Calculated properties

| Crystal | Symmetry | Functional | Mean atoms-in-molecules (AIM) charge on Hf [e] | Mean atoms-in-molecules (AIM) charge on Zr [e] | Mean atoms-in-molecules (AIM) charge on C [e] | Mean atoms-in-molecules (AIM) charge on S [e] |
|---|---|---|---|---|---|---|
| HfZr3C2S2 | P3m1 | r2SCAN | 1.89 | 1.80 | -2.23 | -1.42 |